First-principles data

[r²SCAN] roquesite (copper indium sulfide), (110)-oriented surface, film thickness 3.9 Å: E_vac − E_CBM = 3.81 eV [measured: CuInS2 (chalcopyrite, I-42d): electron affinity = 4.04 eV]
[DFT-LDA] CN₂Zr₃ (10-10) (P-3m1), film thickness 8.5 Å: near-Fermi-level density of states (DOS, window half-width ≈ 0.2 eV) = 0.345 states/eV per atom
[GGA-PBE] Ni₂RuSi₆ (001) (Immm), film thickness 17.5 Å: near-Fermi-level density of states (DOS, window half-width ≈ 0.2 eV) = 0.405 states/eV per atom
[GGA-PBEsol] Ta5NbN6 (Cm), Ru substituting for Ta (site 4 of 4), 1 in 10: substitution energy E_sub = 4.54 eV
[r²SCAN] AlInN₅Sc₃ (010) (Cm), film thickness 4.5 Å: E_vac − E_VBM = 4.12 eV
[RPBE] yttrium nickel borocarbide (100) (I4/mmm), film thickness 7.1 Å: near-Fermi-level density of states (DOS, window half-width ≈ 0.2 eV) = 0.502 states/eV per atom
[r²SCAN] BaCaAl4 (Pmmm), neutral Al-on-Ca antisite, 24-atom cell: near-Fermi-level density of states (DOS, window half-width ≈ 0.4 eV) = 0.441 states/eV per atom
[GGA-PBEsol] NbSi₄Ti (010) (Amm2), film thickness 7.0 Å: mean nearest-neighbour distance = 2.465 Å, extent of the slab's atomic coordinates along the surface normal = 5.745 Å, closest atom–atom distance = 2.369 Å
[GGA-PBEsol] cupric oxide (P4₂/mmc), neutral nitrogen interstitial (Nᵢ), Cu-rich case, periodic cell with 32 atoms: defect formation energy = 2.66 eV
[GGA-PBEsol] bismuth oxyselenide (101) (I4/mmm), film thickness 3.7 Å: E_vac − E_VBM = 5.13 eV [measured: Bi2O2Se (I4/mmm): ionisation energy = 5.1 eV (n-type, valence band level)]
[GGA-PBEsol] Bi2Te3-type indium(III) telluride (11-20), film thickness 8.6 Å: E_vac − E_CBM = 4.89 eV
[r2SCAN+rVV10] rhombohedral chromium(III) chloride (R-3), ultrathin sheet, 2 monolayers: E_vac − E_CBM = 4.86 eV